According to r²SCAN, B$_2$AsSb [R3m, #160] (on the lattice of B2PSb) has an average distance from each atom to its closest neighbor of 2.084 angstrom and a ⟨d$_{NN}$⟩ (As site, 4-fold coordination) of 2.085 angstrom. According to r²SCAN, Ti$_3$Se$_5$ [C2/c, #15] (+3.6% uniaxial strain along [010], other dimensions held) has an average distance from each atom to its closest neighbor of 2.543 angstrom, a d$_{min}$(Se–first shell) of 2.525 angstrom and a maximum distance from Se to its first-shell neighbors of 2.685 angstrom. At the GGA-PBEsol level, CsGdSe$_2$ [P6$_3$/mmc, #194] (on the lattice of CsGdS2) shows an average distance from each atom to its closest neighbor of 2.958 angstrom and a ⟨d$_{NN}$⟩ (Se site, 3-fold coordination) of 2.822 angstrom. At the r²SCAN+D3(BJ) level, HfTe2 [P63mc] (+1.6% biaxial strain in the (0001) plane, other dimensions held) shows an average distance from each atom to its closest neighbor of 2.892 angstrom, a d$_{min}$(Hf–first shell) of 2.890 angstrom and a maximum distance from Hf to its first-shell neighbors of 2.895 angstrom. At the HSE level, AcLaTl$_2$Te$_3$Se [C2/m, #12] (+1% biaxial strain in the (001) plane, other dimensions held) shows an average distance from each atom to its closest neighbor of 3.244 angstrom, a d$_{min}$(Te–first shell) of 3.256 angstrom and a maximum distance from Te to its first-shell neighbors of 3.518 angstrom. At the r²SCAN level, ordered Ga$_{0.5}$Al$_{0.5}$N [Cm, #8] (-2.4% biaxial strain in the (001) plane, other dimensions held) shows an average distance from each atom to its closest neighbor of 1.874 angstrom, a d$_{min}$(Al–first shell) of 1.856 angstrom and a maximum distance from Al to its first-shell neighbors of 1.878 angstrom. At the GGA-PBEsol level, AuRhS$_2$ [P2/c, #13] (on the lattice of AuCoS2) shows an average distance from each atom to its closest neighbor of 2.252 angstrom and a ⟨d$_{NN}$⟩ (Rh site, 6-fold coordination) of 2.282 angstrom. According to GGA-PBEsol, Fe2Pt3Pd7 [C2/m] (+5.4% shear strain between [010] and [100]) has an average distance from each atom to its closest neighbor of 2.654 angstrom, a d$_{min}$(Pt–first shell) of 2.643 angstrom and a maximum distance from Pt to its first-shell neighbors of 2.828 angstrom. According to r²SCAN, TiPdAu [I4mm, #107] (-3% uniaxial strain along [110], other dimensions held) has an average distance from each atom to its closest neighbor of 2.668 angstrom, a d$_{min}$(Pd–first shell) of 2.647 angstrom and a maximum distance from Pd to its first-shell neighbors of 2.954 angstrom. At the r²SCAN level, ordered Ge$_{0.5}$Si$_{3.5}$C [Imm2, #44] (+0.75% shear strain between [010] and [001]) shows an average distance from each atom to its closest neighbor of 2.081 angstrom, a d$_{min}$(Ge–first shell) of 2.306 angstrom and a maximum distance from Ge to its first-shell neighbors of 2.325 angstrom. At the HSE level, Bi$_2$O$_2$Se [I4/mmm, #139] (+1.5% uniaxial strain along [100], other dimensions held) shows an average distance from each atom to its closest neighbor of 2.507 angstrom, a d$_{min}$(Se–first shell) of 3.305 angstrom and a maximum distance from Se to its first-shell neighbors of 3.933 angstrom. According to HSE06+D3, SiCl$_3$ [R$\bar{3}$, #148] (+1.5% shear strain between [1-100] and [11-20]) has an average distance from each atom to its closest neighbor of 2.028 angstrom, a d$_{min}$(Cl–first shell) of 2.027 angstrom and a maximum distance from Cl to its first-shell neighbors of 2.028 angstrom. At the r²SCAN level, BaMg2Si2O7 [C2/c] (+2% uniaxial strain along [100], other dimensions held) shows an average distance from each atom to its closest neighbor of 1.774 angstrom, a d$_{min}$(Mg–first shell) of 1.958 angstrom and a maximum distance from Mg to its first-shell neighbors of 2.231 angstrom. According to GGA-PBEsol, Cd$_3$NbAu$_4$ [P4/mmm, #123] (on the lattice of Mg3NbAu4) has an average distance from each atom to its closest neighbor of 2.823 angstrom and a ⟨d$_{NN}$⟩ (Cd site, 12-fold coordination) of 2.919 angstrom. According to HSE06+D3, C5H8Se3 [C2/c] (on the lattice of C5H8Te3) has an average distance from each atom to its closest neighbor of 1.276 angstrom and an average distance from the Se site to its first coordination shell of 1.891 angstrom. According to GGA-PBEsol, ScGaAlN3 [P3m1] (+1.8% shear strain between [0001] and [11-20]) has an average distance from each atom to its closest neighbor of 2.091 angstrom, a d$_{min}$(Sc–first shell) of 2.170 angstrom and a maximum distance from Sc to its first-shell neighbors of 2.196 angstrom.